Calculated properties

ordered Ga₀.₇₅Al₀.₂₅P (P-43m, no. 215), Al-site Ru, ordered alloy by r2SCAN with HSE06 band edges -> highest stable charge 1 e
luzonite Ga3AlAs4 (P-43m), interstitial Mn, an ordered alloy by r2SCAN with HSE06 band edges (remark: a lower state may be missing) -> highest stable charge 2 e, lowest stable charge 0.00 e
HfZrO4 (P-1), Si on Zr's site, an ordered alloy by DD-RSH-CAM (remark: the carriers may be the host's own; a charge may not be stable; a further charge may be stable) -> highest stable charge 2 e
ordered In₀.₂₅Al₀.₇₅As (P-43m, no. 215), As-site H, ordered alloy by DD-RSH-CAM -> highest stable charge 2 e, lowest stable charge -2 e
Ga7AlAs8 (F-43m), interstitial O, an ordered alloy by HSE (remark: a lower state may be missing; a further charge may be stable; a charge may not be stable; this method missed its lab check) -> highest stable charge 0.00 e, lowest stable charge -2 e
ordered AlSb₀.₁₂₅As₀.₈₇₅ (F-43m, no. 216), Cu interstitial defect, ordered alloy by DD-RSH-CAM (remark: a lower state may be missing; this method missed its lab check) -> highest stable charge 1 e, lowest stable charge 0.00 e
arsenic triselenide (C2/m, no. 12), As-site Au, at the 4i position with 3 Se nearest neighbours at 2.47 Å on average by r2SCAN+rVV10 with HSE06 band edges (remark: a lower state may be missing; a charge may not be stable; this method missed its lab check) -> highest stable charge 2 e
ordered Mg₀.₇₅Cd₀.₂₅Te (P-43m, no. 215), Mg-site W, ordered alloy by r2SCAN+rVV10 with HSE06 band edges (remark: a further charge may be stable) -> highest stable charge 2 e, lowest stable charge -1 e
ordered Ge₀.₂₅Si₀.₇₅ (P-4m2, no. 115), Ge-site Ti, ordered alloy by DD-RSH-CAM (remark: this method missed its lab check) -> highest stable charge 0.00 e, lowest stable charge -1 e
ordered ZnSe₀.₂₅S₀.₇₅ (P-43m, no. 215), Zn-site Gd, ordered alloy by DD-RSH-CAM (remark: the carriers may be the host's own; a further charge may be stable; this method missed its lab check) -> highest stable charge 1 e
zinc-blende BP (F-43m), Te on P's site by r2SCAN with HSE06 band edges (remark: a further charge may be stable; this method missed its lab check) -> highest stable charge 1 e, lowest stable charge 0.00 e
galena (lead sulfide) (Fm-3m, no. 225), Pb-site Al by DD-RSH-CAM (remark: this method missed its lab check) -> highest stable charge 1 e, lowest stable charge 0.00 e
wurtzite beryllium oxide, Cr interstitial defect by HSE (remark: a lower state may be missing; a further charge may be stable; this method missed its lab check) -> highest stable charge 3 e, lowest stable charge -4 e
2H-molybdenum ditelluride, Mo-site Bi by r2SCAN+rVV10 with HSE06 band edges (remark: this method missed its lab check) -> highest stable charge 1 e
ordered GeSe₀.₂₅S₀.₇₅ (P-1, no. 2), Pt interstitial defect, ordered alloy by DD-RSH-CAM (remark: a lower state may be missing; a further charge may be stable; this method missed its lab check) -> highest stable charge 2 e, lowest stable charge 0.00 e
ordered Ga₀.₅Al₀.₅Sb (P-4m2, no. 115), Ru interstitial defect, ordered alloy by HSE (remark: a lower state may be missing; this method missed its lab check) -> highest stable charge 1 e, lowest stable charge 0.00 e
Ge4Se3S (P-1), Sc on Ge's site, an ordered alloy, on the 2i site with 1 S + 2 Se neighbours at a mean 2.53 Å by r2SCAN+rVV10 with HSE06 band edges (remark: a further charge may be stable; this method missed its lab check) -> highest stable charge 1 e, lowest stable charge 0.00 e
YAG (YAG) (Ia-3d, no. 230), Y-site Ag by r2SCAN with HSE06 band edges (remark: the carriers may be the host's own; a charge may not be stable) -> highest stable charge 2 e
ordered AlSb₀.₇₅As₀.₂₅ (P-43m, no. 215), B interstitial defect, ordered alloy by r2SCAN+rVV10 with HSE06 band edges (remark: a lower state may be missing) -> highest stable charge 1 e, lowest stable charge -1 e
ordered Ga₀.₂₅Al₀.₇₅P (P-43m, no. 215), P-site Se, ordered alloy by DD-RSH-CAM (remark: a further charge may be stable; this method missed its lab check) -> highest stable charge 1 e, lowest stable charge 0.00 e
MgZnSe2 (P-4m2), interstitial K, an ordered alloy by DD-RSH-CAM (remark: the carriers may be the host's own; a lower state may be missing; a further charge may be stable; this method missed its lab check) -> highest stable charge 1 e, lowest stable charge 0.00 e
ordered In₀.₅Al₀.₅P (P-4m2, no. 115), P-site Br by DD-RSH-CAM (remark: a further charge may be stable) -> highest stable charge 2 e, lowest stable charge 0.00 e
MgZn3Se4 (P-43m), Pd on Mg's site, an ordered alloy by HSE -> highest stable charge 1 e, lowest stable charge -1 e